First-principles data

The step running along the [1-10] direction on the (110) facet of cubic Ir (iridium) [Fm-3m, no. 225] (single-layer height, without reconstruction) was studied in r²SCAN+rVV10 on rescaled PBEsol geometries (remark: not checked against measurements; not converged with the slab's thickness or the k-mesh; the unreconstructed terrace may be unstable against steps; run without spin, though a magnetic state lies lower; not resolved from the numerical error), where its prefactor A of the repulsive energy per unit length A/w² between steps a distance w apart equals 348 meV Å.